Computed values

When RhRu₃ [P-6m2, No. 187] is calculated with PBEsol, the density of states within about 0.4 eV of the Fermi level is 0.897 states/eV per atom.
We ran PBEsol on a HfTi(010) slab [Cm, No. 8] (6.1 Å film) and found that its work function is 3.3 eV.
When a Ti₇C₂N₅(001) slab [C2/m, No. 12] (13.2 Å film) is calculated with PBE, the work function is 3.0 eV.
We ran r2SCAN+D4 on a nanosheet of BeCl₂ [P-3m1, No. 164] (3 layers) and found that its cleavage energy is 0.2 J/m2.
When Al₃As₂Sb [Imm2, No. 44] is calculated with SevenNet-l3i5 (machine-learned potential), the formation energy is -0.4 eV/atom.
We ran LAK on Si incorporated on the Sb sublattice in a sheet of BiSbSeTe₂ (1 in 4) (remark: doubtful) and found that its electron affinity is 4.4 eV.
We ran rigid-ion Morse (force field) on SnGeSi₄O₁₂ [C2, No. 5] and found that its volume is 14 Å³/atom.
We ran PBEsol on ZrHf₅N₆ [C2/m, No. 12] and found that its density of states within about 0.4 eV of the Fermi level is 0.279 states/eV per atom.
We ran PBEsol on Fe incorporated on the Ni sublattice in NiAs-type NiSb (25% Fe) and found that its density of states within about 0.4 eV of the Fermi level is 0.646 states/eV per atom.
When the (110) surface of Ta2NbIr [Fm-3m] (9.0 Å film) is calculated with PBEsol, the work function is 4.7 eV.
We ran PBE on a Mn₂CoO₃(001) slab [Immm, No. 71] (17.8 Å film) and found that its work function is 3.4 eV.
We ran PBEsol on an AgAl₃(11-20) slab [P-6m2, No. 187] (13.0 Å film) (remark: doubtful) and found that its density of states within about 0.2 eV of the Fermi level is 0.468 states/eV per atom.
We ran PBE on a nanosheet of Sc₄Sb₄SeS₅Te₆ (remark: doubtful) and found that its electron affinity is 4.7 eV.
We ran PBEsol on Ga₄AsP₃ [P-43m, No. 215] and found that its volume is 21 Å³/atom.
When a TiVGe₂Si₂(100) slab [C2, No. 5] (4.2 Å film) is calculated with LDA (remark: doubtful: it includes the strain energy of another functional's geometry), the surface energy is 1.7 J/m2.
We ran r2SCAN on Sc incorporated on the Zr sublattice in ZrAg [R-3m, No. 166] (1 in 16) and found that its lattice constant a is 3.015 Å, its lattice constant c is 15.28 Å, its mean distance from the doped site to its 12 nearest neighbours is 3.067 Å and its change in volume per atom is 0.313 %.
We ran PET-MAD-S 1.6 (machine-learned potential) on the (010) surface of marcasite-type OsP2 [Pnnm] (8.8 Å film) and found that its surface energy is 2.2 J/m2.
When Pb incorporated on the Ti sublattice (next to 1 C and 5 N) in Hf₂Ti₆CN₇ [I4/mmm, No. 139] (1 in 12) is calculated with PBEsol, the substitution energy is 8.6 eV.
We ran PBE on a (001) film of TiRuSi (about 7 Å thick (on the ordered crystal's own axes), with C for the outermost Si) and found that its density of states within about 0.2 eV of the Fermi level is 0.704 states/eV per atom.
When Ir3Te2Se4 [Cm] is calculated with rSCAN, the density of states within about 0.4 eV of the Fermi level is 0.218 states/eV per atom.
When WMoGeSi₃ [Amm2, No. 38] is calculated with WC, the density of states within about 0.2 eV of the Fermi level is 0.101 states/eV per atom.
We ran PET-OMat-S (machine-learned potential) on a nanosheet of Zn₃CoBr₈ and found that its formation energy is -0.8 eV/atom.
When a nanosheet of As₄Se₅S is calculated with HSE06, the ionization potential is 6.2 eV.
We ran LDA on Zn substituting for Ag in Ag [Fm-3m] (1 in 27) (remark: doubtful) and found that its density of states within about 0.4 eV of the Fermi level is 0.294 states/eV per atom.